Calculated properties

With r2SCAN on r2SCAN+rVV10 geometries, we obtain for one Ne atom in phosphosilicate glass with one P to eight Si (modelled as Si32P4O74) (at one cell's lowest site, centred 2.96 Å from the nearest atom of the undisturbed glass, closest contact Ne to O 2.96 Å) (remark: not checked against measurements; the glass is a bond-switching model) an incorporation energy E_inc (free-gas reference, negative means bound) of -0.06 eV.